compound	space group	case	method	result
orthorhombic Ag3Sn(100) surface	Imm2	9.4 Å film	DFT-r2SCAN	surface energy γ 0.7 J/m^2
tetragonal Pt2Ni3Pd3Ge4Si4	I4mm	-	PET-OMat-S (machine-learned potential)	shear sound speed (polycrystalline) 2.104 km/s; Debye temperature from elastic constants 290.3 K